DFT results

rhombohedral bismuth triiodide by optB86b-vdW → density 5.74 g/cm³, formation energy with respect to competing phases -138 meV per atom; vs experiment: density 5.778 g/cm³ (hexagonal, 288 K)
Li₂SrSnS₄ [I-42m] by HSE06 hybrid DFT → computed E_gap 3.65 eV; vs experiment: band gap 3.1 eV (tetragonal)
α-quartz-type gallium arsenate by r2SCAN+rVV10 → enthalpy of formation -1.69 eV atom⁻¹; vs experiment: formation enthalpy -240.6 kcal/mol (298 K)
ThRh2Si2 [I4/mmm] by r2SCAN meta-GGA → mean atomic volume 17.1 Å3/atom